We ran HSE06 hybrid DFT on interstitial O in amorphous In-Ga-Zn oxide (In:Ga:Zn = 10:1:1) (at a site where it rests at charge 0 as a peroxide ion, with O bonded to In at 2.13 Å, In at 2.20 Å, and O bonded to In at 2.14 Å, In at 2.29 Å, In at 2.47 Å, Fermi level at the conduction band minimum, against ½O2) (remark: a learned potential made the glass; not checked against measurements, and a related check on crystals missed; a single hole may be bound too weakly; one site in one model) and found that its E_f (q = -1) is 0.38 eV.
When the fragmentation of an isolated GeCl(NH2)2 molecule into GeCl(NH2)⁻ and NH2 upon electron attachment is calculated with CCSD(T)//ωB97X-D3(BJ) (remark: not checked against measurements), the thermochemical threshold at 0 K is 0.92 eV.
When thermal ALD of Rh on Rh(111) from Rh(MeCp)(chd), then HCOOH (doses: 10 Pa for 2 s then 100 Pa for 10 s, with 5 s purges, chd: 1,3-cyclohexadiene) is calculated with a mean-field microkinetic model on optB88-vdW//rev-vdW-DF2 (worse than guessing on published processes) (remark: this model missed its lab check; the model has no sink for the precursor's carbon, so any that stays limits growth; self-limited growth, with solid C favoured), the net Rh GPC at 400 °C is 1.6 atoms/nm².
We ran transition-state theory on r2SCAN+rVV10 on HfCl4 adsorbed on a full inhibitor layer of trimethoxy(propyl)silane (bound by Si(nPr)(OMe)3 → SiC6H15O3* + ½ H2; 1.9 per nm²), less one molecule per cell, on clean ruthenium (0001) surface (1.57 nm² cell) (remark: not checked against measurements; with estimated vibrations) and found that its activation energy for molecular desorption from the Arrhenius equation at 250 °C is 3.24 eV, its log10(ν_des / s⁻¹) for desorption of the intact molecule at 250 °C is 17.6, its log10 of the rate coefficient for molecular desorption in s⁻¹ at 150 °C is -21.0, its log10 of the rate coefficient for molecular desorption in s⁻¹ at 250 °C is -13.6 and its log10 of the rate coefficient for molecular desorption in s⁻¹ at 350 °C is -8.6.
When perovskite-phase SrTiO3 with Zr occupying 1 of the Ti sites in 4 formula units ((001) film at -2% biaxial strain, space group P4, pseudocubic axes a ≤ b, single domain at 0 K and fixed strain) is calculated with DFT-LDA (remark: the same calculation in r2SCAN+rVV10 missed its lab check; for one orientation of the dopants; the cell is polar, so this may be a frozen ferroelectric's response; r2SCAN+rVV10 missed a lab check of how strain shifts anatase's soft mode; omits the quantum motion that keeps real SrTiO3 non-polar), the change in out-of-plane polarization from 0 to 1 MV/cm, for the softer sign of the field is 3.83 μC/cm² and the energy stored per unit volume at a through-thickness field of 1 MV/cm of the softer polarity is 1.97 J/cm³.
We ran PBEsol (partly with r2SCAN force constants) + T-matrix and Boltzmann transport on the Mo_Al defect in AlN (charge +1, 2 unpaired electrons, no free-carrier scattering, 1e20 defects/cm³, averaged over directions) (remark: the same calculation in r2SCAN missed its lab check on dopants that give free carriers; the defect's scattering is probably a little low; leaves out scattering by the defect's spin or reorientation) and found that its lattice thermal conductivity κL at room temperature including only the force-constant perturbation of the defect is 193 W/m·K.
When the reaction HCl(g) → HCl(surface, split or whole) on initially pristine α-Al2O3(0001) with HCl adsorbed at 7.3 nm⁻² (1.37 nm² cell) is calculated with RPBE//r2SCAN+rVV10 (remark: not checked against measurements; a rebuilt layer, which a real surface needn't reach), the avg. reaction energy, zero to current coverage is -1.14 eV and the mean reaction energy between 5.1 nm⁻² and this coverage is -0.09 eV.
When the gas-phase reaction of Co(CO)3 with H2 giving the oxidative-addition product CoH2(CO)3 is calculated with PW6B95-D3(BJ)//ωB97X-D3(BJ) (remark: the same calculation in ωB97M-V missed its lab check on transition metals' reaction enthalpies; a species has a lower, rearranged form; the path may end in a higher isomer of the product), the enthalpy change of the reaction at 298 K is 23.0 kJ mol⁻¹.
We ran rev-vdW-DF2//r2SCAN+rVV10 on the reaction Y* + 3 F* + Al(CH3)3(g) → Y vacancy + YF2(CH3)(g) + AlF(CH3)2(g) at a top Y atom (originally bonded to 3 O and 3 F) on F-terminated bixbyite Y2O3(111) (3.1 F nm⁻²) (1.94 nm² cell) (remark: r2SCAN+rVV10 missed its lab check on which materials etch) and found that its overall reaction energy, normalised to the number of atoms removed is 8.43 eV.
When the zinc–niobium neutral-atom pair in isolation (lowest electronic state found, relative to the separate atoms) is calculated with scalar-relativistic MP2 (remark: not checked against measurements), the energy relative to the separated atoms at R = 1.8 Å is 4.672 eV, the energy relative to the separated atoms at R = 2 Å is 1.775 eV, the energy relative to the separated atoms at R = 2.2 Å is 0.435 eV, the energy relative to the separated atoms at R = 2.4 Å is -0.236 eV and the energy relative to the separated atoms at R = 2.6 Å is -0.451 eV.
We ran scalar-relativistic r2SCAN on an isolated pair of neutral S and Mn atoms (lowest electronic state found, head-on collision, by centre-of-mass energy) (remark: not checked against measurements) and found that its distance of closest approach at 1 eV is 1.561 Å, its distance of closest approach at 3 eV is 1.500 Å, its distance of closest approach at 10 eV is 1.357 Å, its distance of closest approach at 30 eV is 1.153 Å, its distance of closest approach at 100 eV is 0.896 Å and its distance of closest approach at 300 eV is 0.690 Å.
When the reaction Al(N(CH3)2)Cl* → Al(N(CH3)2)* + Cl* on Al/Ni-terminated NiAl(110) is calculated with RPBE//rev-vdW-DF2, the forward barrier Ea,fwd, referenced to the adsorbed reactant is 0.82 eV.
When the reaction NH2N(CH3)2(g) → NH2* + N(CH3)2* (dissociative adsorption; NH2 goes to the N atom and N(CH3)2 to the Ga atom) at two top atoms that surface each other across a trough (bare Ga and bare N) on GaN(10-10) clean surface (1.32 nm² cell) is calculated with r2SCAN+rVV10, the d(N–N) at the TS (bond formed) is 1.91 Å, the transition-state interatomic distance of the N–Ga bond made in the reaction is 1.98 Å, the R(N-N) in the transition-state geometry, bond broken is 2.05 Å and the lower bound on the magnitude of the imaginary frequency at the transition state is 383 cm-1.
We ran RPBE ΔSCF on r2SCAN+rVV10 geometries on a surface Mo atom (bonded to 10 Mo, and to C of the adsorbate; level with the adsorbate-free surface's top heavy atom; one of 2 alike) beside the adsorbed product of the step Et* → CH2=CH2* + H* (earlier: Et is adsorbed alone) on adsorbate-free Mo(110) (coverage 0.89 per nm²) (remark: the product may have lower forms) and found that its Mo 3d5/2 core-level binding energy relative to EF (calibrated against one experimental peak) is 227.77 eV and its Mo 3d5/2 relative binding energy (substrate line set to zero) is -0.13 eV.
When an In atom (neighbours O at 2.01, 2.05 and 2.08 Å; nearest metal In at 3.11 Å; 1.6 Å from the defect) at an O vacancy (charge +1; the missing O was bonded to 3 In and 1 Zn; nearest metals In at 1.6 Å, In at 2.0 Å, In at 2.8 Å, Zn at 2.8 Å and Zn at 3.3 Å) in low-density amorphous InGaZnO4 (5.24 g/cm³) is calculated with HSE06 on r2SCAN geometries (remark: a learned potential made the glass; this form is never the stable one in HSE06), the l = 0 component of the spin population in the atom's PAW augmentation sphere is 0.053 electrons, the p-electron spin moment of the atom within its PAW sphere is 0.067 electrons and the d spin density integrated over the atom's PAW sphere is 0.016 electrons.
We ran r2SCAN-D4//ωB97X-D3(BJ) (ωB97X-V for some structures) on the gas-phase ligand-exchange reaction WOF4 + Zn(C2H5)2 → WO(C2H5)F3 + Zn(C2H5)F (remark: not checked against measurements; the saddle lies below the separated products) and found that its enthalpy of the singlet transition state relative to the separated reactants at 298 K is 11.2 kJ mol⁻¹.